Computed values

Compound	Space group	Case	Functional	Remark	Result
Ba3As2Sb	P-62m	-	r2SCAN	-	volume 38.9 Å³/atom
CsBrF6	R-3m	-	AM05	-	elastic constant C11 23.07 GPa; elastic constant C12 10.92 GPa; elastic constant C13 4.69 GPa; elastic constant C33 23.58 GPa; elastic constant C44 -5.28 GPa
VMoS4	C2/m	-	HSE06+D3(BJ)	-	volume 15.9 Å³/atom
triclinic ordered BaSn0.25Ge0.75O3	P1	+1% biaxial strain in the (001) plane	PET-OMAD-S (machine-learned potential)	-	energy relative to the unstrained cell 1.052 meV/atom; mean in-plane stress, positive in tension 0.983 GPa
rhombohedral ordered AlP0.2Sb0.8	R3m	+1% biaxial strain in the (0001) plane	r2SCAN	-	electron effective mass 0.17 m_e
triclinic Ti9O17	P-1	-1% biaxial strain in the (010) plane	r²SCAN+D3(BJ)-ATM	-	density of states within about 0.4 eV of the Fermi level 0.489 states/eV per atom; energy relative to the unstrained cell 2.411 meV/atom; mean in-plane stress, positive in tension -3.879 GPa
rhombohedral BaCu4P2	R-3m	-	PBEsol	-	formation energy -0.42 eV/atom
hexagonal MgAl2N	P6_3/mmc	-	AM05	doubtful	density of states within about 0.2 eV of the Fermi level 0.234 states/eV per atom
trigonal Nb2CuCS2	P3m1	-	HSE06	-	volume 14.6 Å³/atom
hexagonal Ti2Te	P6_3/mmc	-	LDA	-	volume 19.0 Å³/atom
tetragonal Hf2ZrSiS8	P-42m	-	r2SCAN	-	electron effective mass 0.42 m_e
rhombohedral NaZnF3	R3c	-	LDA	doubtful	hole mass (harmonic mean over directions) 1.661 m_e